DFT results

Crystal & System & Theory & Remark & Result \\
\hline
the reaction MoCp(CO)2(NO)* → MoCp(CO)2* + NO* on Mo(110) precovered with 11.4 H per nm² & 1.75 nm² cell & optB88-vdW//rev-vdW-DF2 & the same calculation in rev-vdW-DF2 missed its lab check on clean surfaces' barriers; an adsorbed state may be short-lived; only an estimate, as no saddle converged & transition-state energy relative to the adsorbed reactant 0.63 eV \\
germanium & Ru in an interstitial position & r²SCAN with HSE06 band edges & an unsure finite-size correction; a lower state may be missing; this method missed its lab check on levels & zero-phonon transition energy for electron capture by the q = 0 defect 0.38 eV; Franck-Condon shift d$_{FC}$ for capture of an electron by a center of charge 0 0.20 eV; average vibrational quantum for electron capture by a centre of charge 0 18 meV; configuration-coordinate crossing-point barrier for electron capture by the 0 charge state 0.04 eV \\
ReO$_3$⁻ + Br dissociation channel of electron attachment to an isolated ReO$_3$Br molecule & - & ωB97M-V//ωB97X-D3(BJ) & not checked against measurements & thermochemical onset at 0 K -0.21 eV \\
surface dissociation step C$_2$H$_4$* + * → CH$_2$CH* + H* on Al/Ni-terminated NiAl(110) & - & harmonic transition-state theory on optB88-vdW//rev-vdW-DF2 & the same calculation in rev-vdW-DF2 missed its lab check on barriers & 200 °C forward rate constant, log10(k/s⁻¹) 3.2; 300 °C forward rate constant, log10(k/s⁻¹) 4.8; 400 °C forward rate constant, log10(k/s⁻¹) 5.9; log10(k$_{rev}$/s⁻¹) at 300 °C, per site at unit coverages 6.5; log10 of the probability of reaction per surface impingement from the gas at 300 °C -7.8 \\
bare monoclinic-phase HfO$_2$ (-111) substrate & surface Hf atom (bonded to 6 O and H; 0.8 Å below the adsorbate-free surface's top heavy atom; one of 2 alike) beside reacted trisilylamine (split into SiH3 (on O) and H6NSi2 (on Hf)), coverage = 0.76/nm2 & PBEsol ΔSCF on r²SCAN+rVV10 geometries & its lab check passed, but had no case like this; its calibration, in a metal, may not carry over; other products may be lower; less sure for a transition metal in a compound & Hf 4f7/2 core-electron binding energy (CEBE) from the adsorbate-free substrate's vacuum level on a scale anchored to one measured line 21.10 eV \\
elementary step SiCl$_2$* + * → SiCl* + Cl* on tetragonal WSi$_2$(112) with Si termination & - & r²SCAN+rVV10//rev-vdW-DF2 & the same calculation in rev-vdW-DF2 missed its lab check & transition-state energy relative to the adsorbed reactant 0.36 eV; energy of the activated complex relative to the reactant in the gas phase -2.26 eV \\
Ti substituted at the Ta position in non-crystalline Cu$_{50}$Ta$_{50}$ & site-averaged & RPBE on r²SCAN geometries & not checked against measurements; a learned potential made the glass; only 2 sites gave a value; sites were chosen for an easy hop of the host's atom & binding energy with an adjacent tantalum vacancy, positive when binding is favorable 0.12 eV; barrier to jump into a neighbouring Ta vacancy 0.20 eV \\
substitutional H on the O site in the TiN(001)/m-ZrO$_2$(010)/TiN(001) metal–insulator–metal stack & d = 1.8 Å from the electrode's outermost plane, interface 1, 1 Ti + 2 Zr coordination, 9.2×10¹³ cm^-2 & DFT-r2SCAN & one site in one model; not checked against measurements & defect formation energy for electrons exchanged with the electrode Fermi level, with respect to H$_2$ and O$_2$ molecules 5.07 eV \\
a-Al$_2$O$_3$ slab with 7.2 surface OH per nm² & reaction [C2H5O]* + Ru(tmm)(CO)3 → [C2H5O]Ru(tmm)(CO)2* + CO (Ru(tmm)(CO)3 = tricarbonyl(trimethylenemethane)ruthenium) at a full inhibitor layer of ethanol (bound by EtOH + OH* → C2H5O* + H2O; 5.4 per nm²), 1.11 nm² surface unit cell, gas-phase pressure of 10 Pa & transition-state theory on HSE06-D3(BJ)//r²SCAN+rVV10 & not checked against measurements; one patch of a glass that a learned potential made; the slab has a lower form; with estimated vibrations & Arrhenius activation energy of the reaction from the adsorbed state at 250 °C 2.08 eV; log10 of the rate constant from the adsorbed state in s⁻¹ at 250 °C -8.1; log10 k$_r$ (reverse reaction, k$_r$ in s⁻¹) at 250 °C 12.2; log10 of the reaction probability per surface collision at 250 °C -21.5 \\
thermal ALD of Ir on Ir(111) from Ir(C2H4)2(acac), then chd & doses: 10 Pa for 2 s then 100 Pa for 10 s, with 5 s purges, acac: acetylacetonate, chd: 1,3-cyclohexadiene & a mean-field microkinetic model on rev-vdW-DF2 (worse than guessing on published processes) & this model missed its lab check; the model has no sink for the precursor's carbon, so any that stays limits growth; no growth of Ir, with solid C favoured; that may be false, as this functional puts deposition too far uphill & net Ir growth per cycle at 200 °C 0.011 atoms/nm²; net Ir growth per cycle at 300 °C 0.00 atoms/nm²; net Ir growth per cycle at 400 °C 0.00 atoms/nm² \\
gas-phase reaction SiH(OMe)3 → Si(OMe)3 + H & - & ωB97M(2)//PBE0-D3(BJ) & - & bond strength as the dissociation enthalpy at T = 298 K 408.1 kJ/mol \\
a-SiO$_2$ slab with 4.1 surface OH per nm² & reaction O-H* + HfCl4 → O-HfCl3* + HCl at a full inhibitor layer of pivalic acid (bound by tBuCOOH + OH* → C5H9O2* + H2O; 2.8 per nm²), less one molecule per cell,, A = 1.45 nm² per cell & r²SCAN+rVV10 & not checked against measurements; one patch of a glass that a learned potential made; the slab has a lower form & transition-state level, with the zero of energy at the separated reactants -0.65 eV; surface reaction barrier starting from the adsorbed state 0.54 eV; transition-state energy difference between the inhibited and uninhibited surfaces (inhibited − uninhibited, each at its best site) 0.09 eV; reaction energy from the separated reactants to the adsorbed products -1.00 eV; overall energy change of reaction from isolated reactants to isolated products -0.54 eV \\
amorphous InGaZnO4 (cooled at 3 K/ps) & O atom (bonded to 2 In and 1 Ga; 3.03 Å from the defect) at interstitial H (charge +1; as a hydroxyl; nearest metals In at 2.5 Å, In at 2.7 Å, In at 2.7 Å, Zn at 2.7 Å and Ga at 2.7 Å) & LAK on r²SCAN geometries & such values missed their lab check; a learned potential made the glass & ¹⁷O quadrupolar coupling constant C_Q 5.28 MHz \\
gaseous MoCl3(NCMe) & name: (acetonitrile)trichloromolybdenum & ωB97X-D3(BJ) & - & shortest centre–ligand Mo–Cl bond distance 2.276 Å; maximum centre-to-ligand Mo–Cl distance 2.286 Å; R_Mo–N 2.184 Å; smallest chlorine–molybdenum–chlorine angle 104 deg; largest ∠Cl–Mo–Cl 123 deg; smallest angle between Mo–Cl and Mo–N bonds at the same Mo atom 86 deg \\
Al(N(CH$_3$)$_2$)F$_2$ adsorbed on Al-terminated RuAl(100) & - & detailed balance with unit sticking on r²SCAN+rVV10//rev-vdW-DF2 & the same calculation in rev-vdW-DF2 missed its lab check on binding energies & log10 of the rate constant for desorption in s⁻¹ at 200 °C -15.0; log10 of the rate constant for desorption in s⁻¹ at 300 °C -9.2; log10 of the rate constant for desorption in s⁻¹ at 400 °C -5.1 \\
clean Co(0001) & N atom (bonded to H and 2 C, and to Co of the surface) of intact adsorbed pyrrole, coverage = 1.19/nm2 & r²SCAN on r²SCAN+rVV10 geometries & - & ground-state q$_{Bader}$(N) -1.23 e; Bader charge of N with the core hole (hole charge included) -1.24 e; gain in QTAIM electron population of the adsorbate due to the core hole (exaggerates the charge transfer) 0.76 \\